DFT results

formula	symmetry	case	theory	average outward relaxation of the first-neighbor shell around the defect [Å]	displacement d_max of the most displaced host atom [Å]
La₂Co₂AlAs	P4mm	neutral Al vacancy, 24-atom supercell	PBE	0.078	0.146
Al4N3P	Pm	neutral Al vacancy (site 4 of 4), under +1.5% of biaxial strain in the (001) plane (on the ordered crystal's own axes), 32-atom cell	PBE	0.438	0.502
LiF2H	R-3m	neutral F vacancy, under -2% of biaxial strain in the (0001) plane (on the ordered crystal's own axes), 32-atom cell	PBE	-0.521	0.521
Hf₂CN	R3̄m	neutral C vacancy, 32-atom supercell	PBEsol	0.058	0.064
Mo₂RuCo	P4/mmm	neutral Ru-on-Co antisite defect, 32-atom supercell	PBEsol	0.033	0.035
TiPtSe4	P-3m1	neutral Se vacancy (next to 3 Ti), 24-atom cell	PBE+D3(BJ)	0.268	0.286
ordered Ge₀.₅Sn₂.₅N₄	F4̄3m	neutral N vacancy (next to 4 Sn), 28-atom supercell	PBEsol	-0.017	0.195
niobium (Nb)	-	neutral Nb vacancy, 32-atom supercell	PBE	-0.144	0.144
Ti₄C₃N	Pm3̄m	neutral N-on-C antisite defect, 32-atom supercell	PBEsol	0.003	0.011
ordered GeSe₀.₅Te₀.₅	Cm	neutral Te-on-Se antisite defect (site 2 of 3), 36-atom supercell	r2SCAN	0.061	0.127
IGZO (InGaZnO₄)	R3m	neutral O vacancy (next to 3 In and 1 Zn), 28-atom supercell	PBEsol	-0.097	0.271
Na2Re2AsP	P4mm	neutral Re-on-Na antisite (next to 4 As, 4 Na, 1 P and 4 Re), under +3% of biaxial strain in the (001) plane, 24-atom cell	PBE	-0.045	0.453
cubic SrHfO3	Pm-3m	neutral Hf vacancy, 40-atom cell	PBE	0.056	0.259
Zr₂Ti₂Si₃Ge	P1	neutral Si-on-Ge antisite defect, 32-atom supercell	PBEsol	-0.026	0.049
TaMoSe₄	P6̄m2	neutral Mo vacancy, 24-atom supercell at -0.75% (0001) epitaxial strain	PBE+D3(BJ)	-0.031	0.036
ordered Sn₀.₅Ge₀.₂₅Si₀.₂₅	P3m1	neutral Ge-on-Si antisite defect (next to 1 Ge and 3 Sn), 32-atom supercell	r2SCAN	0.033	0.041